Computed values

When a Zn atom (bonded to 4 O; 3.16 Å from the defect) at an O vacancy (charge +2; the missing O was bonded to 1 Ga and 2 Zn; nearest metals Zn at 2.3 Å, Ga at 2.3 Å, Ga at 3.0 Å, Zn at 3.2 Å and Ga at 3.8 Å) in low-density amorphous structure of InGaZnO4 at 5.53 grams per cubic centimetre is calculated with r2SCAN (remark: not checked against measurements; a learned potential made the glass; includes a lasting rearrangement of the glass; without the cell's charged background, about 0.2 eV higher per unit of positive charge; with the core hole its sign may differ), the initial-state zinc 1s core-electron binding energy minus its mean value in the film without defects is 0.17 eV and the initial-state contribution to the Zn 1s binding energy shift, referenced to the same atom with no defect present is 0.44 eV.